DFT results

H interstitial near the o-Hf₀.₅Zr₀.₅O₂(100)/a-SiO₂ interface, interface 2, 6.2 Å deep in orthorhombic Hf₀.₅Zr₀.₅O₂, binds 1 O when in charge state +1 and 1 Hf + 1 Zr when in charge state -1 by HISS (remark: one site in one model; a metastable level in HSE06; the H stays a proton, with its electrons on the stack's own atoms; the same calculation in HSE06 missed its lab check) -> transition level above valence band of orthorhombic Hf0.5Zr0.5O2 (0/-1) 3.05 eV
O vacancy with 2 H atoms added near the interface between orthorhombic Hf₀.₅Zr₀.₅O₂(100) and amorphous Al₂O₃, 0.0 Å from interface 1 on the amorphous Al₂O₃ side by HISS (remark: one site in one model; the same calculation in HSE06 missed its lab check) -> transition level above valence band of orthorhombic Hf0.5Zr0.5O2 (+2/0) 4.77 eV